First-principles data

| Crystal | Space group | Case | Method | ⟨d_NN⟩ [angstrom] | z_max − z_min of the slab's atomic positions [angstrom] | Minimum atomic pair distance r_min [angstrom] |
|---|---|---|---|---|---|---|
| TiGeSi | #15 | (110) surface plane, 7.6 Å thick | DFT (PBEsol) | 2.538 | 6.204 | 2.501 |